Computed values

1. YRhOsS5 (space group C2/m): r2SCAN+rVV10 theoretical density 6.58 g/cc, energy relative to the most stable decomposition products 97 meV per atom, cohesive energy per atom 5.33 eV atom⁻¹, density of states at the Fermi level 0.14 per eV per atom